formula & space group & theory & DOS effective mass m$_d$* of the conduction band [m_e] & effective conduction band density of states (300 K) [cm^-3] & energy separation to the next conduction band of the same spin [eV] & m$_h$* [m_e] & valence band DOS mass [m_e] & effective DOS N$_v$ (T = 300 K) [cm^-3] \\
\hline
Ag$_2$Ni$_3$(HPO$_4$)(PO$_4$)$_2$ & Ima2 & r2SCAN+U & 0.53 & 9.8e+18 & 0.38 & 2.8 & 4.1 & 2.1e+20 \\